Simulation summary

the H/Mo(111) penetration TS (between the most stable adsorbed and absorbed (≤ 2.15 Å deep) states of H, at 1.9 atoms/nm²) was studied in rev-vdW-DF2 (remark: run without spin, though it may be magnetic), where its height of H above the clean surface's top atoms equals -1.59 Å, its distance from H to the nearest Mo equals 1.77 Å and its Bader charge of H equals -0.44 e. H in place of one W atom 1.5 Å below the W(100) surface (H sits at the side of the vacancy, whose formation is included) was studied in rev-vdW-DF2 (remark: metastable, as a structure with a displaced host atom lies over 1 eV lower), where its height of H above the clean surface's top atoms equals -2.15 Å, its displacement of H from the lattice site equals 0.83 Å, its distance from H to the nearest W equals 1.85 Å, its Bader charge of H equals -0.30 e and its largest displacement of a host atom equals 1.08 Å. Within rev-vdW-DF2, H in place of one Ni atom 3.4 Å below the ferromagnetic Ni(100) surface (H sits at the side of the vacancy, whose formation is included) is found to have a height of H above the clean surface's top atoms of -4.09 Å, a displacement of H from the lattice site of 1.12 Å, a distance from H to the nearest Ni of 1.67 Å, a Bader charge of H of -0.13 e, a change in the slab's magnetic moment of -1.2 μB and a largest displacement of a host atom of 0.05 Å. atomic H on the Si-terminated hexagonal MoSi2(10-11) surface (least strongly bound atom of the H adlayer (9.8 nm⁻², 7 per cell), lowest-energy site, other adatoms remaining on the surface) was studied in rev-vdW-DF2, where its height of H above the clean surface's top atoms equals -0.07 Å, its distance from H to the nearest Mo equals 1.73 Å, its distance from H to the nearest Si equals 2.11 Å, its distance from H to the nearest H equals 2.16 Å, its distance from H to the nearest other H of the layer equals 2.16 Å and its Bader charge of H equals -0.28 e. Within rev-vdW-DF2, interstitial hydrogen just below the aluminum-terminated (100) surface of NiAl (1.5 hydrogen atoms per nm², in the most stable of the sites lying up to 2.15 Å under the surface) is found to have a height of H above the clean surface's top atoms of -1.37 Å, a distance from H to the nearest Ni of 1.63 Å, a distance from H to the nearest Al of 2.03 Å and a Bader charge of H of -0.65 e. the Si-terminated (021) surface of C49-TiSi2 containing one H-on-Ti point defect at a depth of 4.5 Å (axes a < c < b, H sits at the side of the vacancy, whose formation is included) was studied in rev-vdW-DF2 (remark: the real surface would probably be partly covered by its own adatoms), where its height of H above the clean surface's top atoms equals -3.28 Å, its displacement of H from the lattice site equals 1.94 Å, its distance from H to the nearest Si equals 1.84 Å, its distance from H to the nearest Ti equals 1.90 Å, its Bader charge of H equals -0.48 e and its largest displacement of a host atom equals 0.16 Å. H in place of one Co atom 3.0 Å below the Co/Si-terminated CoSi(100) surface (H sits at the side of the vacancy, whose formation is included) was studied in rev-vdW-DF2, where its height of H above the clean surface's top atoms equals -1.93 Å, its displacement of H from the lattice site equals 1.38 Å, its distance from H to the nearest Co equals 1.59 Å, its Bader charge of H equals -0.17 e and its largest displacement of a host atom equals 0.19 Å.